Computed values

optPBE-vdW run on LaPd4Zn7Ga in Cm, far pair (remark: doubtful: the cells may differ in a second way, such as a distortion that only some of them made, so their differences needn't come from the stated change) finished: density of states within about 0.4 eV of the Fermi level = 0.468 states/eV per atom